DFT (r2SCAN) run on Hf-Ti-Bi compound HfTi3Bi2 (C2/m, no. 12) finished: density of states at the Fermi level = 0.52 per eV per atom
DFT (r2SCAN) run on Sc4SiTe2Se (P2/m) finished: density of states at the Fermi energy including spin-orbit interaction = 0.47 per eV per atom
DFT (r2SCAN) run on Sc-V-Mn compound ScV4Mn5 (P4/mmm, no. 123) finished: ε2^inter(3 eV) = 20, ε2^inter(5 eV) = 9.2
r²SCAN shifted to the HSE06 gap run on beta-Zr2O(PO4)2 finished: index of refraction for a-polarized light (589 nm) = 1.71, refractive index nb at 589 nm = 1.85, index of refraction along c at a wavelength of 589 nm = 1.80